Calculated properties

Q: What does hybrid DFT (HSE06) give for Zr at the Si site near the interface of orthorhombic Hf0.5Zr0.5O2(100) on a-SiO2 (1.1 Å from interface 1 in a-SiO2, coordinated by 4 O) (remark: one site in one model; one charge is only metastable; this method missed its lab check)?
A: The vertical -1→0 CTL above the VBM of o-Hf0.5Zr0.5O2 is 4.32 eV, the reorganization energy in the final charge state, q = -1 → 0 is 1.28 eV and the ΔQ = (Σ mi ΔR_i²)^½ between charge states 0 and -1 is 4.4 amu^½ Å.

Task: estimate the hybrid DFT (HSE06) result for H interstitial near the o-Hf0.5Zr0.5O2(100)/a-Al2O3 interface (amorphous Al2O3 layer, 2.1 Å away from interface 2, bonded to 1 oxygen when the charge is +1 and to 1 aluminum when it is -1) (remark: one site in one model; a metastable level; this method missed its lab check; includes rebonding).
Answer: vertical 0→-1 CTL above the VBM of o-Hf0.5Zr0.5O2 4.23 eV, reorganization energy in the final charge state, q = 0 → -1 2.07 eV, vertical -1→0 CTL above the VBM of o-Hf0.5Zr0.5O2 0.53 eV, reorganization energy in the final charge state, q = -1 → 0 1.63 eV and ΔQ = (Σ mi ΔR_i²)^½ between charge states 0 and -1 2.7 amu^½ Å